Computed values

rhombohedral ZnInGaO4 in #160, modeled as an ordered structure, oxygen site surrounded by 1 Ga and 3 Zn atoms
functional: DFT-r2SCAN
minimum oxygen–gallium separation r_min: 1.97 Å
k_stretch(O–Ga) for the nearest Ga: 5.3 eV/Å²
radial distance R of the 3 nearest Zn atoms from O: 2.00 Å
radial force constant k_r between O and each of its 3 nearest Zn neighbours: 4.9 eV/Å²

α-cristobalite SiO2(101) slab with single (Q3) silanols at a coverage of 4.9 nm⁻², Hf atom (in HfI3; bonded to 3 I, and to 2 O of the surface) of the adsorbed product of the step O-H* + HfI4 → O-HfI3* + HI, adsorption density 0.61 nm⁻²
functional: r²SCAN on r²SCAN+rVV10 geometries
remark: the product may have lower forms
Bader charge on Hf in the ground state: 2.24 e
Bader charge of Hf with the core hole (hole charge included): 2.10 e
Bader electron gain ΔN of the adsorbate in response to core ionization (overestimates the transferred charge): 0.26

step in which adsorbed WOCl4 and adsorbed Si react to give adsorbed WOCl3 and adsorbed SiCl on W(110)
functional: harmonic transition-state theory on rev-vdW-DF2
remark: this method missed its lab check on barriers; the barrier may be far too high, as the path may not begin at the reactant's lowest pose
log10 of the forward rate constant in s⁻¹ at 200 °C, per site at unit coverages: 4.8
log10 of the forward rate constant in s⁻¹ at 300 °C, per site at unit coverages: 6.2
log10 of the forward rate constant in s⁻¹ at 400 °C, per site at unit coverages: 7.2
log10(k_rev/s⁻¹) at 300 °C, per site at unit coverages: 1.2

Ru(0001)-(2×2) with 0.25 ML of O in hcp sites, C atom (bonded to 3 H and Si; C-Si 1.87 Å) of intact adsorbed SiMe3(NMe2), adsorption density 0.99 nm⁻²
functional: r²SCAN ΔSCF on r²SCAN+rVV10 geometries
remark: its lab check passed, but had no case like this
C 1s core-level binding energy (CLBE, Fermi-level reference, aligned to one measured peak): 283.78 eV

single W adatom on Mo(110) with Co in a quarter of its top layer
functional: transition-state theory on PBEsol
remark: not checked against measurements; the added element's arrangement is assumed
hopping rate per path in the easiest direction at 25 °C: 2.6e-13 s⁻¹
hopping rate per path in the easiest direction at 100 °C: 2.7e-08 s⁻¹
hopping rate per path in the easiest direction at 250 °C: 0.014 s⁻¹
hopping rate per path in the easiest direction at 400 °C: 21 s⁻¹

M-phase (P21/c) HfO2 (110) film with 5 layers of metal ions and vacuum on both sides, clean slab
functional: r²SCAN+rVV10
remark: not checked against measurements
surface energy per unit area (mean of both faces): 2.11 J m⁻²
ΔE_tot w.r.t. the bulk P21/c phase: 998.6 meV per cation
absolute value of the vacuum-level discontinuity across the film: 0.04 eV

Cu, Ge–vacancy defect pair (Ge_Cu–V_Cu), ground-state configuration along the migration path
functional: DFT-r2SCAN
remark: a rival form or path lies close; the same calculation in PBEsol missed its lab check
relaxation volume: -0.9 Å^3

bare Co(0001) slab, MoO2Cl2 adsorbed on a full inhibitor layer of acetic acid (bound by AcOH → C2H3O2* + ½ H2; 6.8 per nm²), less one molecule per cell,, A = 1.47 nm², P = 10 Pa
functional: transition-state theory on r²SCAN+rVV10
remark: not checked against measurements; the inhibitors move aside, over an unknown barrier; with estimated vibrations
log₁₀ of the equilibrium fractional surface coverage of the undissociated molecule at 400 °C, reactions excluded: -1.4

hydrogen-covered germanium (110) surface, reaction SnCl4(g) + H* → SnCl3* + HCl(g) (exchange with a surface group; the two bonds swap partners) at a surface Ge atom, 1.36 nm² surface cell
functional: rev-vdW-DF2//r²SCAN+rVV10
remark: not checked against measurements
E_ads before reaction (negative = bound): -0.32 eV
reaction energy from separated reactants to separated products: -0.40 eV
ΔE_rxn from the separated reactants to the adsorbed products, prior to desorption: -0.66 eV
E_des of the gaseous product: 0.26 eV

GaAs, S–Si defect pair (S_As–Si_As), charge 0, Cs symmetry, local vibrational mode: the 2nd highest of 3
functional: PBEsol at r²SCAN's lattice
harmonic frequency calculated in the 64-atom host supercell with one k-point: 395 cm⁻¹

HI adsorbed on the clean, buckled-dimer Si(100)-p(2×2) surface, coverage 0.85 per nm², reacted: split into I (on Si) and H (on Si), 1 I-H bond opened
functional: RPBE-D3//r²SCAN+rVV10
remark: the same calculation in r2SCAN+rVV10 missed its lab check; other products may be lower
reactive adsorption energy relative to the gas-phase molecule (negative = exothermic): -2.68 eV